First-principles data

Crystal & Symmetry & Functional & Average volume per atom [A^3/atom] \\
\hline
tetragonal Y₂AsP & P4/mmm, tetragonal & PET-OMAD-S (machine-learned potential) & 22.9 \\